Computed values

According to r²SCAN, a free-standing 1.07 nm thick (100) film of Al2Sc [Fd-3m] (11 atomic layers, both faces Al-terminated, 300 K, current along the less conductive in-plane <110> axis, by projection on atomic spheres) has a share of the ballistic conductance (layer 1 from the top, Al) of 6.9 %, a share of the ballistic conductance (layer 2 from the top, Sc) of 24.0 %, a share of the ballistic conductance (layer 3 from the top, Al) of 3.2 %, a share of the ballistic conductance (layer 4 from the top, Sc) of 14.6 %, a share of the ballistic conductance (layer 5 from the top, Al) of 3.3 % and a share of the ballistic conductance (layer 6 from the top, Sc) of 13.9 %.
At the r²SCAN level, a free-standing (0001) slab, 1.28 nm thick, of tungsten monocarbide [No. 187] (9-atomic-layer slab, W termination on both surfaces, ordered N overlayer adsorbed on the upper one at a coverage of 6.8 atoms/nm², 300 K, current ∥ [11-20], atomic-sphere projection) shows a share of the ballistic conductance (on the adsorbed N) of 6.4 %, a share of the ballistic conductance (layer 1 from the top, W) of 30.2 %, a share of the ballistic conductance (layer 2 from the top, C) of 2.7 %, a share of the ballistic conductance (layer 3 from the top, W) of 10.3 %, a share of the ballistic conductance (layer 4 from the top, C) of 1.4 % and a share of the ballistic conductance (layer 5 from the top, W) of 9.2 %.
At the r²SCAN level, a free-standing (101) slab, 1.65 nm thick, of diplatinum silicide [No. 139] (atomic layers: 15, termination: Pt on Si (both surfaces), as-cut outer layer spacing: 0.82 Å, temperature: 300 K, current direction: [010], projection: atomic spheres) shows a share of the ballistic conductance (layer 1 from the top, Pt) of 9.9 %, a share of the ballistic conductance (layer 2 from the top, Si) of 2.0 %, a share of the ballistic conductance (layer 3 from the top, Pt) of 8.9 %, a share of the ballistic conductance (layer 4 from the top, Pt) of 8.7 %, a share of the ballistic conductance (layer 5 from the top, Si) of 1.5 % and a share of the ballistic conductance (layer 6 from the top, Pt) of 8.9 %.
According to r²SCAN, a free-standing (0001) slab, 1.08 nm thick, of osmium [No. 194] (decomposed using atomic-sphere projections, conduction along [11-20] at 300 K, film of 5 atomic planes) has a share of the ballistic conductance (layer 4 from the top) of 16.6 % and a share of the ballistic conductance (layer 5 from the top) of 25.1 %.